Computed values

the reaction MoH(Cp)* → Mo(Cp)* + H* on Si-terminated tetragonal MoSi2(112) was studied in rev-vdW-DF2 (remark: this method missed its lab check), where its activation barrier from the adsorbed reactant equals 0.07 eV.
Within r2SCAN ΔSCF on r2SCAN+rVV10 geometries, a Zn atom (in C2H5Zn; bonded to C, and to O of the surface) of the adsorbed product of the step O-SiMe3* + ZnEt2 → O-ZnEt* + SiMe3Et (earlier: SiMe3(NMe2) binds at O-H and loses NMe2 as HNMe2) on α-cristobalite SiO2(101) with 4.9 Q³ silanols/nm² (coverage 0.61 × 10¹⁴ cm⁻²) (remark: its lab check passed, but had no case like this; its calibration, in a metal, may not carry over; the product may have lower forms) is found to have a core-level Zn 2p3/2 binding energy (from the vacuum level of the adsorbate-free surface, calibrated to one measured line) of 1028.15 eV.
Within ωB97X-D3(BJ), the product complex in the TaCl4 + CH3Cl abstraction channel of the gas-phase TaCl5 + CH3 reaction (spin multiplicity 2) is found to have an entropy at 298 K and 1 bar relative to the separated reactants of -118.1 J/(mol K), a total Hirshfeld charge on the first reactant's atoms of -0.15 e and a net spin population on the first reactant's atoms of 0.99.
Within r2SCAN+rVV10, wurtzite AlN with In on 12.5% of the cation sites and Gd on 12.5% of the cation sites (stress-free, one quasi-random Al36In6Gd6N48 cell) is found to have an effective coordination number of N of 3.6 and a mean bond length of N of 1.937 Å.
Within r2SCAN ΔSCF on r2SCAN+rVV10 geometries, a surface Si atom (bonded to 3 Si, and to Al of the adsorbate; 0.2 Å below the adsorbate-free surface's top heavy atom; one of 2 alike) beside reacted AlMe2Cl (split into CH3AlCl (on Si) and CH3 (on Si)) on adsorbate-free Si(100) with buckled Si-Si dimers in a p(2×2) arrangement (coverage 0.85 × 10¹⁴ cm⁻²) (remark: its lab check passed, but had no case like this; other products may be lower) is found to have a core-level Si 2p3/2 binding energy (from the vacuum level of the adsorbate-free surface, calibrated to one measured line) of 103.67 eV, a core-level Si 2p3/2 binding-energy shift (relative to the substrate's own line) of -0.57 eV, an initial-state part of the Si 2p3/2 shift (relative to the substrate's own line) of -0.59 eV and a final-state (screening) part of the Si 2p3/2 shift (relative to the substrate's own line) of 0.02 eV.
Within RPBE ΔSCF on r2SCAN+rVV10 geometries, a C atom (in C3H9Si; bonded to 3 H and Si; one of 3 alike) of reacted SiMe3Cl (split into C3H9Si (on O) and Cl (on Ru)) on Ru(0001), with a quarter layer of O in hcp hollows (2×2) (coverage 0.99 per nm²) (remark: its lab check passed, but had no case like this; other products may be lower) is found to have a core-level C 1s binding energy (from the Fermi level, calibrated to one measured line) of 283.95 eV.
The reaction Ru(tmm)(CO)3 → Ru(tmm)(CO)2* + CO (Ru(tmm)(CO)3 = tricarbonyl(trimethylenemethane)ruthenium) at a full inhibitor layer of trichloro(propyl)silane (bound by Si(nPr)Cl3 + H* → SiC3H7Cl2* + HCl; 2.6 per nm²), less one molecule per cell, on amorphous Si3N4 with surface densities of 4.3 NH2 and 4.3 NH per nm² (1.16 nm² slab cell, gas phase at 10 Pa) was studied in transition-state theory on rev-vdW-DF2//r2SCAN+rVV10 (remark: not checked against measurements; an unconfirmed saddle; its edge-sharing tetrahedra may be unusually reactive; one patch of a glass that a learned potential made; the slab has a lower form; with estimated vibrations), where its log10 of the net rate per site in s⁻¹, ignoring competing reactions (150 °C) equals -20.0, its log10 of the net rate per site in s⁻¹, ignoring competing reactions (250 °C) equals -16.3 and its log10 of the net rate per site in s⁻¹, ignoring competing reactions (350 °C) equals -13.7.
O on N's site next to a vacancy of Al in wurtzite AlN in P63mc (charge 0, spin 1, about Cs symmetry, nucleus: Al with 4 N at 1.87 to 1.89 Å, 1.87 Å from the atom with the most spin, mean of 2 alike, the lower in isotropic coupling's size of 2 such) was studied in PBEsol on HSE06 geometries (remark: the isotropic part lacks core polarization), where its isotropic ²⁷Al hyperfine coupling a equals -10.7 MHz and its axial ²⁷Al hyperfine coupling b (A∥ = a + 2b) equals 0.35 MHz.
An O atom (of a hydroxyl; neighbours Zn at 1.97 Å (which has 5 O), In at 2.13 Å (6 O); H at 0.984 Å; 0.98 Å from the defect) at interstitial H (charge +1; as a hydroxyl; nearest metals Zn at 2.3 Å, In at 2.6 Å, Ga at 2.6 Å, Zn at 2.7 Å and In at 3.0 Å) in a-InGaZnO4 obtained at a quenching rate of 270 K ps⁻¹ was studied in HSE06 on r2SCAN geometries (remark: such values missed their lab check; a learned potential made the glass), where its quadrupole coupling C_Q of ¹⁷O equals -4.62 MHz and its field-gradient asymmetry η equals 0.84.
An O atom (bonded to 1 In and 3 Zn at 1.93 to 2.43 Å) in a-In–Ga–Zn–O with cation ratio In:Ga:Zn = 5:1:6 (non-defective cell, melt-quench realization 2) was studied in LAK on r2SCAN geometries (remark: such values missed their lab check; a learned potential made the glass), where its quadrupole coupling C_Q of ¹⁷O equals -2.25 MHz.
Within PBE0-D3(BJ)//ωB97X-D3(BJ), the electron-induced heterolytic dissociation InCl2(AsH3) → InCl2⁻ + AsH3⁺ in the gas phase (remark: not checked against measurements) is found to have a thermochemical threshold energy at 0 K of 6.87 eV.
The reaction [C2H3O2]* + MoOCl4 → Cl* + [C2H3O2]MoOCl3* at a full inhibitor layer of acetic acid (bound by AcOH + OH* → C2H3O2* + H2O; 5.4 per nm²), less one molecule per cell, on amorphous Al2O3 with 7.2 OH/nm² (1.11 nm² surface unit cell) was studied in r2SCAN+rVV10 (remark: one patch of a glass that a learned potential made; the reference layer relaxed to a lower form; the slab has a lower form), where its reacting Mo-O distance at the transition state equals 2.22 Å, its reacting Cl-Al distance at the transition state equals 2.59 Å, its reacting Mo-Cl distance at the transition state equals 2.54 Å and its reacting O-Al distance at the transition state equals 2.28 Å.
the gas-phase reaction GaMe2(NEtMe) → GaMe(NEtMe) + Me was studied in PBE0-D3(BJ), where its Ga-C distance to the leaving ligand in the reactant equals 1.957 Å, its total Wiberg-Mayer bond order to the leaving ligand equals 0.89, its relaxed force constant of the bond that breaks equals 234 N/m, its Bader charge on the leaving ligand in the reactant equals -0.42 e and its electronic dissociation energy to unrelaxed fragments equals 363 kJ/mol.
CH3CHCH2 adsorbed on the Al/Rh termination of RhAl(110) was studied in detailed balance with unit sticking on optB88-vdW//rev-vdW-DF2 (remark: the same calculation in rev-vdW-DF2 missed its lab check on binding energies), where its log10 of the desorption rate constant in s⁻¹ (200 °C) equals 7.4, its log10 of the desorption rate constant in s⁻¹ (300 °C) equals 9.0 and its log10 of the desorption rate constant in s⁻¹ (400 °C) equals 10.2.
An O atom (bonded to 1 In and 3 Zn; 3.55 Å from the defect) at interstitial H (charge -1; as a hydroxyl; nearest metals Zn at 2.4 Å, Zn at 2.4 Å, Zn at 2.5 Å, In at 2.7 Å and In at 3.0 Å) in In-Zn-O in the amorphous phase (In:Zn at. ratio 1:1) was studied in r2SCAN (remark: not checked against measurements; a learned potential made the glass; it may ionize in a larger cell; metals trap two of the electrons, and in HSE06 such forms are almost never as stable as charge +1; without the cell's charged background, about 0.2 eV higher per unit of positive charge; with the core hole its sign may differ), where its initial-state O 1s binding-energy shift (relative to its element's mean in the defect-free film) equals 0.05 eV and its initial-state O 1s binding-energy shift (relative to the same atom without the defect) equals 0.04 eV.
Within r2SCAN, Rh2Ga9 in Pc (r2SCAN structure, axes b < a < c) is found to have a mean Fermi velocity of 5.53 ×10⁵ m/s.
the reaction of HBr with Al(OH)2(H2O)–OAl(OH)2(H2O) (model compound for Al2O3) that cleaves the Al–O linkage in aqueous solution (1 M pre-complexed etchant, +3 explicit H2O, direct reaction, no adduct formed) was studied in ωB97M-V/SMD//B3LYP-D4 (remark: this method missed its lab check; the metal has fewer neighbors than in many solids, so may react far more easily than its film; the metal may hold too few waters; ωB97M-V's barriers on metals are below measured ones; forms with a further bridge, which can be much lower, were left out), where its gas-phase electronic part of the Gibbs energy barrier at 25 °C equals 53.4 kJ/mol, its continuum solvation part of the Gibbs energy barrier at 25 °C equals -2.6 kJ/mol, its zero-point part of the Gibbs energy barrier at 25 °C equals -2.1 kJ/mol, its thermal enthalpy part of the Gibbs energy barrier at 25 °C equals -0.3 kJ/mol and its entropic (-TΔS) part of the Gibbs energy barrier at 25 °C equals 1.3 kJ/mol.
Within HSE06, an O vacancy near the interface of SiO2 on the polar faces of Al0.25Ga0.75N (1.0 Å into the amorphous SiO2 from interface 1, the metal face, (0001), of Al0.25Ga0.75N against SiO2, total charge 0, reaction: the O vacancy + H2 → 2 H on its cations) (remark: one path at one site in one model; the reactants have a lower arrangement; not checked against measurements) is found to have a forward barrier of 0.50 eV and a reaction energy (final less initial state) of -0.87 eV.
the gas-phase dissociative electron attachment e⁻ + WMe5 → WMe4 + CH3⁻ was studied in B2GP-PLYP-D3(BJ)//ωB97X-D3(BJ) (remark: not checked against measurements), where its thermochemical threshold energy at 0 K equals 1.82 eV.
The reaction O-H* + HfCp2Cl2 → O-Hf(C5H5)2Cl* + HCl (HfCp2Cl2 = dichlorobis(cyclopentadienyl)hafnium) at a full inhibitor layer of aniline (bound by aniline + OH* → C6H6N* + H2O; 4.2 per nm²), less one molecule per cell, on amorphous HfO2 with 6.7 OH/nm² (1.19 nm² surface unit cell) was studied in r2SCAN+rVV10 (remark: not checked against measurements; a surface atom is drawn up, over an unknown barrier; one patch of a glass that a learned potential made), where its reaction energy (from the separated reactants to the separated products) equals 1.68 eV.
O(C) in beta-CSi (3C polytype, charge +1, spin 1/2, about Td symmetry, nucleus: Si with 4 C at 1.87 to 1.89 Å, 3.09 Å from the atom with the most spin, mean of 12 alike) was studied in DD-PBE0 on HSE06 geometries (remark: the cell is far too small for this state), where its net spin on the atom (in its Voronoi cell) equals 0.010 electrons.
Si-doped t-Hf0.5Zr0.5O2 (P42/nmc, 3.12% Si on cation sites) (stress-free, Zr16Hf15SiO64 SQS supercell, one configuration) was studied in HSE06 (remark: not checked against measurements; the tetragonal cell is distorted, and is tetragonal only on average), where its calculated band gap (counting any defect levels) equals 5.80 eV.
A Ga atom (bonded to 4 O; 3.56 Å from the defect) at interstitial H (charge -1; as a hydroxyl; nearest metals Zn at 2.3 Å, Zn at 2.4 Å, Ga at 2.5 Å, In at 2.7 Å and In at 3.0 Å) in a-In–Ga–Zn–O with cation ratio In:Ga:Zn = 1:2:1 was studied in r2SCAN (remark: such values missed their lab check; a learned potential made the glass; metals trap two of the electrons, and in HSE06 such forms are almost never as stable as charge +1), where its quadrupole coupling C_Q of ⁷¹Ga equals -9.2 MHz and its field-gradient asymmetry η equals 0.36.
Within rev-vdW-DF2 on r2SCAN+rVV10 geometries, the reaction La-O + H2O → La-OH + H-O of one molecule with one La-O bond in vitreous La2Si2O7 (mean value for 3 representative bonds) (remark: the same calculation in r2SCAN+rVV10 missed its lab check on reaction energies; a learned potential made the glass; the search is unsure in glasses with a metal; many such bonds gave no path; at some sites the attacked bond doesn't fully break) is found to have a reaction energy (from the free gas and the empty glass, negative if favourable) of 0.00 eV.
the gas-phase dissociative electron attachment e⁻ + Ru(CO)2(PMe3) → Ru(CO)(PMe3)⁻ + CO was studied in ωB97M-V//ωB97X-D3(BJ) (remark: not checked against measurements), where its thermochemical threshold energy at 0 K equals 1.35 eV.
Within B2GP-PLYP-D3(BJ)//ωB97X-D3(BJ), SiF2I → SiFI + F (gas phase) (remark: not checked against measurements) is found to have a bond dissociation energy at 0 K of 4.68 eV.
Within HSE06, Ni2Sc3Si3 in Cmcm, orthorhombic (crystal structure from r²SCAN, cell edges a, b, c in order of increasing length) is found to have a mean Fermi velocity of 5.06 ×10⁵ m/s.
Within RPBE//r2SCAN+rVV10, the reaction H(g) + H* → H2(g) (abstraction by a radical) at a surface Ge atom next to Si on H-terminated Si(001)-(2×1) (surface cell area 2.36 nm²) (remark: not checked against measurements) is found to have a reaction energy (from the separated reactants to the separated products) of -1.55 eV, a reaction energy (from the separated reactants to the adsorbed products, before desorption) of -1.55 eV and a desorption energy of the gaseous product of 0.00 eV.
Within r2SCAN+rVV10, the Pt(111)/wz-Al0.67Sc0.33N(0001)/Pt(111) heterostructure under short-circuit conditions (8 cation planes thick, ordered alloy with zigzag chains of the rarer cation, fcc Pt strained to fit the film, abrupt single-domain model, with Si in place of all the outermost cations at its top interface, polarized toward the top interface, at the interface that the polarization points toward) (remark: not checked against measurements; an electrode reconstructed; the film reconstructed here) is found to have an areal density of contacts from the film's N to the electrode's Pt of 3.6 per nm², a shortest length of contacts from the film's N to the electrode's Pt of 2.14 Å, a mean length of contacts from the film's N to the electrode's Pt of 2.14 Å, an areal density of contacts from the film's Si to the electrode's Pt of 25.3 per nm², a shortest length of contacts from the film's Si to the electrode's Pt of 2.26 Å and a mean length of contacts from the film's Si to the electrode's Pt of 2.45 Å.
defect complex of an oxygen vacancy and an added hydrogen atom near the a-SiO2/a-InGaZnO4 heterointerface (distance from interface 1 into the amorphous InGaZnO4: 2.2 Å) was studied in HISS (remark: one site in one model; a lower structure may be missing; the passivant doesn't stay bonded at the defect; includes a wider rearrangement of the stack; its depth differs with its charge; not checked against measurements), where its passivation reaction energy (negative if exothermic) exchanging atoms with H2 molecules (Fermi level at mid-gap of amorphous InGaZnO4) equals -2.20 eV.
the gas-phase ion-pair formation e⁻ + SiBr(NMe2) → Si(NMe2)⁺ + Br⁻ + e⁻ was studied in ωB97M-V//ωB97X-D3(BJ) (remark: not checked against measurements), where its thermochemical threshold energy at 0 K equals 6.83 eV.
Within LC-ωPBE-D3(BJ)/SMD//B3LYP-D4, the aqueous-phase scission of the Si–Si bond in SiH3-SiH3 (a molecular model of silicon) by H3PO4 (3 additional explicit water molecules, 1 M etchant, direct pathway without adduct formation) (remark: this method missed its lab check) is found to have a Gibbs energy barrier at 25 °C (largest rise from the reactants or any minimum reached first) of 143.1 kJ/mol and a log10 of the Eyring rate per bond in s⁻¹ (25 °C, 1 mol/L of etchant) of -12.3.